Task: estimate the r2SCAN meta-GGA result for a Zn atom (bonded to 4 O; 2.42 Å from the defect) at interstitial H (charge -1; as a hydroxyl; nearest metals Zn at 2.4 Å, In at 2.6 Å, In at 2.7 Å, Ga at 2.9 Å and Zn at 2.9 Å) in amorphous In-Ga-Zn-O (In:Ga:Zn = 1:1:2) (remark: such values missed their lab check; a learned potential made the glass; it may ionize in a larger cell; metals trap two of the electrons, and in HSE06 such forms are almost never as stable as charge +1; includes a lasting rearrangement of the glass).
Answer: quadrupole coupling C_Q of ⁶⁷Zn -16.4 MHz and field-gradient asymmetry η 0.85

Q: What does r2SCAN meta-GGA give for Mo migration by the vacancy mechanism in Ni3Si (space group Pm-3m) (on Ni's site, paired with a vacancy of Ni) (remark: this method missed its lab check; an upper bound)?
A: The activation energy of diffusion at a fixed vacancy concentration is 0.82 eV.